Compound & Space group & System & Theory & Remark & Result \\
\hline
SrTiO3-based perovskite alloy with 1 La on the Sr sublattice and 1 Al on the Ti sublattice per 4 formula units & - & lowest arrangement found, (001) film clamped to the lattice of SrRuO3, space group P1, pseudocubic axes a ≤ b, single domain at 0 K and fixed strain & r2SCAN+rVV10 with PBEsol's Born charges and ε∞ & this method missed its lab check; for one orientation of the dopants; the cell is polar, so this may be a frozen ferroelectric's response; omits the quantum motion that keeps real SrTiO3 non-polar & lowest eigenvalue of ε(0) 55.9; intermediate principal static relative permittivity 167; max. principal static k-value 333 \\
iridium (Ir) & Fm-3m, No. 225 & impurity-diffusion jump of one manganese atom into a neighboring iridium vacancy, d = 2.72 Å, Δ(x, y, z) = (0, 0.5, 0.5) in fractional coordinates & PBEsol + a wind-force scattering model & the same calculation in r2SCAN missed its lab check; its sign is often wrong in transition metals & electron-wind parameter K = ρZ_wind for I ∥ jump vector, counted negative when the wind drives the atom along the electron flow 29 μΩ-cm \\
a-In-Ga-O (cation ratio In:Ga = 1:5) & - & O atom (neighbours Ga at 1.93 Å (which has 4 O), Ga at 2.17 Å (6 O), In at 2.19 Å (6 O), In at 2.36 Å (6 O); 2.62 Å from the defect) at an O vacancy holding two H (charge +1; as H2; the missing O was bonded to 3 Ga; nearest metals Ga at 2.2 Å, Ga at 2.2 Å, Ga at 2.5 Å, In at 3.5 Å and Ga at 3.7 Å) & DFT-r2SCAN & a learned potential made the glass; it may ionize in a larger cell; this form is never the stable one in HSE06 & local s spin magnetization inside the PAW sphere 0.005 electrons; p contribution to the atom's net spin in its projector augmented-wave (PAW) sphere 0.041 electrons \\
gas-phase ion-pair dissociation e⁻ + InF2(OH) → InF(OH)⁺ + F⁻ + e⁻ & - & - & r2SCAN-D4//ωB97X-D3(BJ) & not checked against measurements & thermodynamic threshold energy at 0 K 9.50 eV \\